At the r²SCAN level, a (110) slab of Li4O5U (space group I4/m, tetragonal) (4.7 Å film) shows a conduction band minimum below the vacuum level of 3.12 eV.

According to PBEsol, the (100) surface of Zr2TaGe2 (space group P4/mbm) (10.4 Å film) has an E_surf of 2.55 J m⁻².